Simulation summary

[optB86b-vdW on r2SCAN geometries] divanadium nitride (P-31m, no. 162), Mn diffusion via vacancies, on V's site, paired with a vacancy of V: m_Mn, lowest-energy state = 1.39 Bohr magnetons